bare θ-TaN(0001), ending in Ta, surface Ta atom (bonded to 3 N, and to Si and Cl of the adsorbate; level with the adsorbate-free surface's top heavy atom) beside reacted SiMe3Cl (split into C2H6Si (on Ta), CH3 (on Ta) and Cl (on Ta)), surface coverage 1.12 nm⁻² / r²SCAN ΔSCF on r²SCAN+rVV10 geometries (remark: its lab check passed, but had no case like this; the surface is metastable, as it has a lower form; other products may be lower) / tantalum 4f7/2 core-electron binding energy shift (ΔCEBE) from the same level in the substrate: -0.86 eV / Ta 4f7/2 initial-state shift vs. the substrate line: -0.45 eV / final-state component of the Ta 4f7/2 CLS (referenced to the substrate line): -0.41 eV
hydroxylated hexagonal La2O3(0001), with 10.0 OH per nm², Ta atom (in Cl4Ta; bonded to 4 Cl, and to O of the surface) of the adsorbed product of the step O-H* + TaCl5 → O-TaCl4* + HCl, coverage 0.83 per nm² / HSE06 ΔSCF on r²SCAN+rVV10 geometries (remark: not checked against measurements; one of several forms of this termination; the surface is metastable, as it has a lower form; the product may have lower forms; a little less sure, as it converged slowly; less sure for a transition metal in a compound) / shift in Ta 4f7/2 core ionisation energy relative to tantalum attached to 5 Cl in TaCl5 gas: -2.73 eV